Computed values

CoNi3Ge4 (P21/m), (10-2) surface, no spin; RPBE; surface energy γ 1.23 J/m²
AgY₃N (Cmcm, orthorhombic); HSE06; calculated band-gap energy 0.00 eV
Zr2Co3Ga (P63/mmc), (0001) surface; the study of adsorption in the RPA (on RPBE's orbitals and structures); RPA energy of atop CO relative to its most stable non-atop site 0.27 eV
GaTi₆C (R-3, rhombohedral); r2SCAN (remark: the magnetic order is undecided); site magnetic moment (max.) 0.09 μ_B; Js 0.10 T; Fermi-level spin polarization magnitude 8 %; magnetic energy difference ΔE = E_other − EFM (lowest-energy other order) 3 meV per magnetic atom
MgZr3Os2 (P4/mmm); r2SCAN+rVV10; shear modulus μ 80 GPa; elastic modulus 201 GPa
rubidium metatitanate (Rb₂TiO₃) (Cmcm, orthorhombic), (201) slab; r2SCAN+rVV10; surface energy γ 0.60 J/m²
NaCrF4 (P21/c); r2SCAN+U; bulk elastic modulus 50 GPa
CaNi2Fe(PO4)3 (Imma), neutral O vacancy, O-rich; r2SCAN+U; ΔEf 4.20 eV
Ni₇Cr₃ (C2/m, monoclinic), (001) slab; r2SCAN; surface energy γ 2.62 J/m²
SrTiP₂O₈ (C2/c, monoclinic); HSE06; calculated band-gap energy 4.56 eV [experimental value: SrTiP2O8 (phase not stated): optical gap = 3.6 eV (UV absorption edge, UV-Vis absorption)]
Nb₁₆SnSr₇O₃₂ (Cm, monoclinic); r2SCANh; net magnetic moment μ 0.00 μB per atom
antiperovskite Mg3AsN (Pm-3m); r2SCAN; minimum site-exchange energy of two unlike atoms 7.41 eV
Mg3ZnSe4 (Pmn21); r2SCAN; volume per atom 25.4 A^3/atom
CoCa₂Si₂O₇ (P-42₁m, tetragonal); r2SCAN; heat of formation -2.89 eV/atom
Sn₂AgSc (P4/mmm, tetragonal); r2SCAN; bulk elastic modulus 76 GPa
VSrO₃ (P4/mbm, tetragonal); r2SCAN+U; calculated density 5.39 g/cc; decomposition energy ΔEd (compound minus competing phases) -4 meV per atom